Computed values

- Hf2VS3Se3 [Cm, No. 8], nanosheet, layer count 1: DFT-LDA (remark: doubtful) work function 5.96 eV
- (101)-oriented Co2Pt3Cu surface [P4/mmm, No. 123], 7.8-Å-thick slab: HSE06 hybrid DFT work function 4.62 eV
- La6CSb2, (111) slab, ~12 Å thick, indexed on the ordered crystal's axes: PBEsol+SOC work function 2.91 eV
- (010)-oriented Au3Sb2 surface [Ibam, No. 72], 11.3-Å-thick slab: DFT-LDA work function 4.84 eV
- MgPdF4, (010) slab, ~13 Å thick ({110} of the parent tetragonal lattice): DFT (PBEsol) work function 6.30 eV
- (111)-oriented L12 TiRh3 surface, 13.2-Å-thick slab: r²SCAN+SOC work function 4.64 eV
- (010)-oriented NbTi5C6 surface [C2/m, No. 12], 4.6-Å-thick slab: HSE06 hybrid DFT work function 4.01 eV
- (100)-oriented TiCo2Al2 surface [I4mm, No. 107], 11.2-Å-thick slab: r²SCAN+rVV10 work function 3.89 eV
- (10-11)-oriented Ba4Zn2In surface [R-3m, No. 166], 9.8-Å-thick slab: BEEF-vdW work function 2.38 eV
- (110)-oriented FePt4 surface [I4/m, No. 87], 13.0-Å-thick slab: r2SCAN meta-GGA work function 5.14 eV
- LaC8 [P6/mmm], (10-11) surface, 12.7 Å film: r²SCAN+D3(BJ) work function 1.83 eV
- (10-11)-oriented Ta7V6 surface [R-3m, No. 166], 12.9-Å-thick slab: HSE12 work function 4.07 eV